{"formula": "molybdenum rhenium sulfide MoReS4", "sg": "Cm", "xc": "PBE+D3(BJ)", "volume [Å³ per atom]": 17.1}
{"formula": "ruthenium palladium silicide RuPdSi4", "sg": "R-3m", "case": "point defect As_Si (10-fold site), doped with 3.57% arsenic", "xc": "DFT (PBEsol)", "density of states within about 0.4 eV of the Fermi level [states/eV per atom]": 0.353}